{"compound": "step *Rh(acac)3 + *O → *Rh(CH3C(O)CHC(CH2)O)(acac)2 + *OH on the (111) facet of rhodium", "system": "acac: acetylacetonate", "method": "r²SCAN+rVV10//rev-vdW-DF2", "remark": "this method puts whole depositions too far uphill; the slab's lower magnetic state isn't used", "surface reaction energy ΔE, each adsorbate in its own cell [eV]": -1.26}
{"compound": "surface reaction HCl* + O* → OH* + Cl* on the Al-terminated RuAl(100) surface", "method": "rev-vdW-DF2", "remark": "not checked against measurements", "surface reaction energy ΔE, each adsorbate in its own cell [eV]": -1.90}
{"compound": "reaction Mo(OH)Cl4* + H* → MoCl4* + H2O* on the Mo(321) surface", "method": "RPBE//rev-vdW-DF2", "remark": "this method puts whole depositions too far uphill", "surface reaction energy ΔE, each adsorbate in its own cell [eV]": 0.69}
{"compound": "the reaction AlBr3* → AlBr2* + Br* on W(110)", "method": "rev-vdW-DF2", "remark": "this method puts whole depositions too far uphill; a pose with a barely broken bond is lower; a bond is so stretched that an adsorbate may be little more than its pieces", "surface reaction energy ΔE, each adsorbate in its own cell [eV]": -0.77}
{"compound": "the reaction Ti(CH3)Cl2* → Ti(CH3)Cl* + Cl* on Al-terminated Al3Ti(110)", "method": "optB88-vdW//rev-vdW-DF2", "remark": "this method puts whole depositions too far uphill", "surface reaction energy ΔE, each adsorbate in its own cell [eV]": 0.37}
{"compound": "reaction Ir(MeCp)(cod)* → Ir(cod)* + (MeCp)* on Ir(211)", "system": "cod: 1,5-cyclooctadiene", "method": "RPBE//rev-vdW-DF2", "remark": "this method puts whole depositions too far uphill", "surface reaction energy ΔE, each adsorbate in its own cell [eV]": -2.12}
{"compound": "the reaction Co(PF3)4* → Co(PF3)3* + PF3* on Si-terminated CoSi2(111)", "method": "optB88-vdW//rev-vdW-DF2", "remark": "this method puts whole depositions too far uphill; the surface itself rearranges", "surface reaction energy ΔE, each adsorbate in its own cell [eV]": -1.66}
{"compound": "the reaction MoF2* → MoF* + F* on Si-terminated hexagonal MoSi2(10-11)", "method": "optB88-vdW//rev-vdW-DF2", "remark": "this method puts whole depositions too far uphill", "surface reaction energy ΔE, each adsorbate in its own cell [eV]": -0.52}
{"compound": "bond scission of adsorbed CHNH that gives CNH* and H* on cobalt (0001)", "method": "r²SCAN+rVV10//rev-vdW-DF2", "remark": "not checked against measurements", "surface reaction energy ΔE, each adsorbate in its own cell [eV]": 0.29}
{"compound": "porous organosilicate glass (SiCOH) with two methyl groups to three Si (modelled as Si27C18O45H54)", "system": "reaction Si-CH3 + HCl → Si-Cl + CH4 of one molecule with one Si-CH3 bond, lowest found in a search over such bonds", "method": "r²SCAN+rVV10", "remark": "this method missed its lab check on reaction energies; the glass is a bond-switching model", "ΔE_rxn (vs. free molecule + empty glass, by-product removed to the gas phase, negative = favourable) [eV]": -1.11}
{"compound": "otherwise Cl-passivated Si(001)-(2 × 1) surface", "system": "reaction Br* + H* → HBr(g) (recombinative desorption) at the two atoms of one dimer (Ge-Br and Ge-H), 2.36 nm² surface cell", "method": "r²SCAN+rVV10", "remark": "not checked against measurements", "reaction energy to the separated products [eV]": 2.28, "reaction energy (to the adsorbed products, before desorption) [eV]": 1.62, "volatile by-product desorption energy [eV]": 0.67}
{"compound": "amorphous Si3N4 with surface densities of 4.3 NH2 and 4.3 NH per nm²", "system": "reaction N-H* + AlCl3 → N-AlCl2* + HCl, 1.16 nm² surface unit cell", "method": "r²SCAN+rVV10", "remark": "not checked against measurements; its edge-sharing tetrahedra may be unusually reactive; one patch of a glass that a learned potential made; the adsorbed by-product has given its proton to another atom; the slab has a lower form", "reaction energy from the separated reactants to the adsorbed products [eV]": -1.93, "energy required to desorb the gaseous product [eV]": 0.95}
{"compound": "the reaction Ti(NH3)* → Ti* + NH3* on N/Ti-terminated TiN(100)", "method": "RPBE//rev-vdW-DF2", "remark": "this method puts whole depositions too far uphill", "surface reaction energy ΔE, each adsorbate in its own cell [eV]": 0.42}
{"compound": "Cu(111) (clean surface)", "system": "reaction Hf(NMe2)4 → C8H23HfN4* + H* (by C-H scission; Hf(NMe2)4 = tetrakis(dimethylamido)hafnium) at a full inhibitor layer of pyridine (bound by pyridine → C5H4N* + ½ H2; 4.7 per nm²), 1.48 nm² surface unit cell", "method": "rev-vdW-DF2//r²SCAN+rVV10", "remark": "not checked against measurements; a product has no bond to the surface, and might desorb; the inhibitors move aside, over an unknown barrier", "reaction energy from the separated reactants to the adsorbed products [eV]": 1.63}
{"compound": "Cu2O(100) with 5.6 bridging OH per nm² (a model of copper's native oxide)", "system": "reaction O-H* + MoCp2H2 → O-MoH(C5H5)2* + H2 (MoCp2H2 = bis(cyclopentadienyl)dihydridomolybdenum), 1.43 nm² cell", "method": "rev-vdW-DF2//r²SCAN+rVV10", "remark": "not checked against measurements", "energy of the separated products relative to the separated reactants [eV]": -0.15}
{"compound": "reaction cyclo[CH(SiI3)CHCHCHCH]* → (Cp)* + SiI3* on Si-terminated Mo3Si(110)", "method": "RPBE//rev-vdW-DF2", "remark": "not checked against measurements", "surface reaction energy ΔE, each adsorbate in its own cell [eV]": -0.57}
{"compound": "a-SiO2 slab with 4.1 surface OH per nm²", "system": "reaction C2F3O2* + H* → CF3COOH at a full inhibitor layer of CF3COOH (bound by CF3COOH + OH* → C2O2F3* + H2O; 3.4 per nm²), 1.45 nm² surface unit cell", "method": "rev-vdW-DF2//r²SCAN+rVV10", "remark": "r2SCAN+rVV10 missed its lab check on layers' densities and losses; one patch of a glass that a learned potential made; the adsorbed product is no minimum; the slab has a lower form", "reaction energy to the adsorbed products [eV]": 0.54, "energy required to desorb the gaseous product [eV]": 0.60}
{"compound": "bare Ru(0001)", "system": "reaction thiophene → C4H4S* (with its ring open), 1.01 nm² cell", "method": "rev-vdW-DF2//r²SCAN+rVV10", "remark": "not checked against measurements", "reaction energy from the separated reactants to the adsorbed products [eV]": -3.63}
{"compound": "the reaction RhCp(CO)2* → Rh(cyclo[CCHCHCHCH])(CO)2* + H* on Si-terminated MnP-type RhSi(011) (axes b < a < c)", "method": "rev-vdW-DF2", "remark": "this method puts whole depositions too far uphill", "surface reaction energy ΔE, each adsorbate in its own cell [eV]": -0.40}
{"compound": "Si(111), with one H on each top Si atom", "system": "etch step (*Si)Si(OH)3 + H2O(g) + NH3(g) → *SiH + NH3(g) + Si(OH)4(g) (H2O breaking the last Si-Si back bond, with NH3 as the proton's relay; once the site has reacted with 2 H2O), 1.15 nm² cell", "method": "r²SCAN+rVV10", "remark": "not checked against measurements; may include the relief of strain in an etched pit", "energy of the separated products relative to the separated reactants [eV]": -1.39, "relative energy of the adsorbed product state (separated reactants = 0) [eV]": -2.00, "total desorption energy of the two gaseous products [eV]": 0.61}
{"compound": "bond-breaking step that turns adsorbed SiCl2F into adsorbed SiClF plus chlorine adatom on Ni/Si-terminated NiSi(111)", "method": "optB88-vdW//rev-vdW-DF2", "remark": "not checked against measurements", "surface reaction energy ΔE, each adsorbate in its own cell [eV]": -0.50}
{"compound": "carbon-doped oxide (SiCOH) with one CH3 for every three Si (amorphous Si30C10O55H30 model)", "system": "reaction Si-CH3 + H2O → Si-OH + CH4 of one molecule with one Si-CH3 bond, mean value for 3 representative bonds", "method": "PBE0-D3(BJ) on r²SCAN+rVV10 geometries", "remark": "the same calculation in r2SCAN+rVV10 missed its lab check on reaction energies; the glass is a bond-switching model", "ΔE_rxn (vs. free molecule + empty glass, by-product removed to the gas phase, negative = favourable) [eV]": -1.01}
{"compound": "amorphous hydrogenated silicon carbonitride (a-SiCN:H) containing 39 at.% hydrogen (Si36N22C28H54 model)", "system": "reaction Si-CH3 + CH3OH → Si-OCH3 + CH4 of one molecule with one Si-CH3 bond, lowest-lying among such bonds considered", "method": "r²SCAN on r²SCAN+rVV10 geometries", "remark": "the same calculation in r2SCAN+rVV10 missed its lab check on reaction energies; the glass is a bond-switching model", "ΔE_rxn (vs. free molecule + empty glass, by-product removed to the gas phase, negative = favourable) [eV]": -1.47}
{"compound": "bond-breaking step that turns adsorbed Hf(NH2)Cl into adsorbed Hf(NH)Cl plus hydrogen adatom on Hf/N-terminated HfN(100)", "method": "r²SCAN+rVV10//rev-vdW-DF2", "remark": "this method puts whole depositions too far uphill; the program warned about an electronic state", "surface reaction energy ΔE, each adsorbate in its own cell [eV]": -0.53}
{"compound": "surface reaction CH3CH2CHCH2* → CH3CH2CHCH* + H* on the Si-terminated PtSi(011) surface (axes b < a < c)", "method": "RPBE//rev-vdW-DF2", "remark": "not checked against measurements", "surface reaction energy ΔE, each adsorbate in its own cell [eV]": 0.03}
{"compound": "surface reaction CHOH_ads → CH_ads + OH_ads at the Al/Ir-terminated (110) surface of IrAl", "method": "RPBE//rev-vdW-DF2", "remark": "not checked against measurements", "surface reaction energy ΔE, each adsorbate in its own cell [eV]": 0.07}
{"compound": "ring opening of adsorbed cyclo[C(CC)CCHCHCH] to adsorbed CCHCHCHCCC on the mixed Al/Ni-terminated NiAl(110) surface", "method": "RPBE//rev-vdW-DF2", "remark": "not checked against measurements", "surface reaction energy ΔE, each adsorbate in its own cell [eV]": 0.66}
{"compound": "the reaction CCHC* → CCC* + H* on Si-terminated TiSi(210) (axes b < c < a)", "method": "rev-vdW-DF2", "remark": "not checked against measurements", "surface reaction energy ΔE, each adsorbate in its own cell [eV]": 0.56}
{"compound": "a-HfO2 slab with 6.7 surface OH per nm²", "system": "reaction Ru(dmpd)2 → Ru(dmpd)* + dmpd* (Ru(dmpd)2 = bis(2,4-dimethylpentadienyl)ruthenium), 1.19 nm² surface unit cell", "method": "optB88-vdW//r²SCAN+rVV10", "remark": "not checked against measurements; one patch of a glass that a learned potential made; other bonds change too", "reaction energy from the separated reactants to the adsorbed products [eV]": 0.93}
{"compound": "SiN:H (Si-rich, amorphous, H content 13 at.%, model Si52N56H16)", "system": "reaction Si-Si + H2O → Si-OH + H-Si of one molecule with one Si-Si bond, at one 2.37 Å bond picked for a low product, with the attacked Si bonded to 3 N and 1 Si, and the leaving Si to 3 N and 1 Si at angles of 98°, 98° and 117° to the bond", "method": "rev-vdW-DF2 on r²SCAN+rVV10 geometries", "remark": "the same calculation in r2SCAN+rVV10 missed its lab check on reaction energies; the glass is a bond-switching model", "net reaction energy E_rxn (reference: molecule in vacuum and empty glass matrix, negative values favorable) [eV]": -2.77}
{"compound": "amorphous hydrogenated silicon nitride (SiN:H) with 20 atomic percent hydrogen (simulation cell Si44N62H26)", "system": "reaction Si-H + H2O → Si-OH + H2 of one molecule with one Si-H bond, one site selected for low TS energy, d(Si–H) = 1.48 Å, attacked Si with 1 H and 3 N neighbors, leaving H with 1 Si", "method": "r²SCAN+rVV10", "remark": "this method missed its lab check on reaction energies; the glass is a bond-switching model", "ΔE_rxn (vs. free molecule + empty glass, by-product removed to the gas phase, negative = favourable) [eV]": -1.25}
{"compound": "reaction Ni(acac)* + H* → Ni* + Hacac* on Ni(111)", "system": "Hacac: acetylacetone (enol), acac: acetylacetonate", "method": "optB88-vdW//rev-vdW-DF2", "remark": "this method puts whole depositions too far uphill", "surface reaction energy ΔE, each adsorbate in its own cell [eV]": 0.93}